formula & space group & case & theory & remark & result \\
\hline
NH$_2$/NH-terminated β-Si$_3$N$_4$(0001) (6.0 NH$_2$ nm⁻², 6.0 NH nm⁻²) & - & gain peak (mostly the antisymmetric N-H stretch of weakly hydrogen-bonded NH2 bonded to Si) in the infrared difference spectrum (after less before, reacting groups only, field normal to the surface, 20 cm-1 line width) of the step Mo(CO)6 → Mo(CO)5* + CO, simulation cell of 1.5 nm² & r2SCAN+rVV10 & such values missed their lab check in r2SCAN+rVV10; the product may have lower forms & harmonic normal-mode frequency 3637 1/cm \\
clean Si(100)-p(2×2) with buckled dimers & - & band of the antisymmetric deformation of CH3 bonded to N (4 modes per cell) at the reacting site after the step SiMe3(NMe2) → SiMe3* + NMe2*, simulation cell of 1.2 nm² & r2SCAN+rVV10 & the product may have lower forms & intensity-weighted band centre (harmonic) 1472 1/cm; harmonic frequency of the deuterated isotopologue (D replacing H) 1060 1/cm \\
α-cristobalite SiO$_2$(101) with a single-silanol density of 4.9 nm⁻² & - & band of the Mo-O stretch of O bonded to Mo (one mode per cell) at the reacting site after the step O-H* + MoOCl4 → O-MoOCl3* + HCl, simulation cell of 1.6 nm² & rev-vdW-DF2 & such values missed their lab check in r2SCAN+rVV10; the product may have lower forms & harmonic normal-mode frequency 1019 1/cm \\
monoclinic HfO$_2$ & - & C-In pair (C$_{\mathrm{O}}$–In$_{\mathrm{Hf}}$), charge +3, at a 3-fold site of O, C1 symmetry, local vibrational mode: the 2nd highest of 3 & HSE06 at r2SCAN's lattice & its lab check passed, but had no case like this; the structure may be metastable in r2SCAN & mode frequency (harmonic) 1010 1/cm \\
H-terminated 4H-SiC(000$\bar{1}$) with bilayer steps & - & gain peak (mostly the Si-H stretch of SiH3 bonded to Si) in the infrared difference spectrum (after less before, reacting groups only, field normal to the surface, 20 cm-1 line width) of the step SiH2(g) + H* → SiH3* (at a surface Si atom at a step's edge; with very narrow terraces), simulation cell of 2.6 nm² & r2SCAN+rVV10 & the product may have lower forms & harmonic normal-mode frequency 2178 1/cm \\
wurtzite AlN & P63mc & Hf on Al's site next to interstitial N, charge -2, Cs symmetry, local vibrational mode: the 2nd highest of 3, mostly of atoms other than the defect's N & r²SCAN & - & mode frequency (harmonic) 1041 1/cm; harmonic vibrational frequency (72-site supercell, single k-point) 1030 1/cm; localised-mode wavenumber in the harmonic approximation for ¹⁵N rather than ¹⁴N on the defect's N site 1038 1/cm; harmonic frequency with ¹⁵N substituted for ¹⁴N at an N site 2.31 Å from the defect N atom 1014 1/cm \\
gaseous SeBr3 & - & name: selenium tribromide & ωB97X-D3(BJ) & - & harmonic frequency ω_1 (of 6 modes, lowest first) 65 1/cm; harmonic frequency ω_2 (of 6 modes, lowest first) 101 1/cm; harmonic frequency ω_3 (of 6 modes, lowest first) 103 1/cm; harmonic frequency ω_4 (of 6 modes, lowest first) 186 1/cm; harmonic frequency ω_5 (of 6 modes, lowest first) 218 1/cm; harmonic frequency ω_6 (of 6 modes, lowest first) 328 1/cm \\
baddeleyite (ZrO$_2$) & - & Si-H pair (Si$_{\mathrm{Zr}}$–H$_{\mathrm{i}}$), charge +1, C1 symmetry, local vibrational mode: the highest of 6, mainly a stretch of O-H & r²SCAN & rough, as the stretch pulls hard on its neighbours & mode frequency (harmonic) 3266 1/cm; harmonic vibrational frequency of the deuterated defect (H → D) 2381 1/cm; ω$_{harm}$ (¹⁶O→¹⁸O, one O at 0.99 Å from defect H) 3255 1/cm \\
alpha-Al$_2$O$_3$ & R$\bar{3}$c, No. 167 & C-Ca pair (C$_{\mathrm{O}}$–Ca$_{\mathrm{Al}}$), charge +1, C1 symmetry, local vibrational mode: the 2nd highest of 2 & PBEsol at r2SCAN's lattice & its lab check passed, but had no case like this & harmonic vibrational frequency (80-site supercell, single k-point) 933 1/cm \\
gaseous Re(O)H⁻ & - & quartet, anion of: hydridooxorhenium & ωB97X-D3(BJ) & - & harmonic frequency ω_1 (of 3 modes, lowest first) 504 1/cm; harmonic frequency ω_2 (of 3 modes, lowest first) 936 1/cm; harmonic frequency ω_3 (of 3 modes, lowest first) 1870 1/cm \\
HfSiO4 & I41/amd & interstitial H next to interstitial H, charge -2, C2 symmetry, local vibrational mode: the 2nd highest of 4, shared by the defect's H and H & HSE06 at r2SCAN's lattice & - & mode frequency (harmonic) 2032 1/cm \\
Ge(100)-(2×1), with one OH and one H on each dimer, and every OH on the same side of the row & - & band of the rock of CH3 bonded to N (the 2nd highest in wavenumber of 3 such; 3 modes per cell) at the reacting site after the step O-H* + Hf(NMe2)4 → O-Hf(NMe2)3* + HNMe2, 1.3 nm² cell & r2SCAN+rVV10 & the product may have lower forms & intensity-weighted band centre (harmonic) 1156 1/cm; harmonic frequency of the deuterated isotopologue (D replacing H) 927 1/cm \\
InGaZnO$_4$ & P2/m, No. 10 & Mg-Si pair (Mg$_{\mathrm{Zn}}$–Si$_{\mathrm{Ga}}$), Ga and Zn ordered in rows, charge +1, C1 symmetry, local vibrational mode: the highest of 4, mainly a stretch of O-Si & RPBE at r2SCAN's lattice & its lab check passed, but had no case like this & mode frequency (harmonic) 896 1/cm \\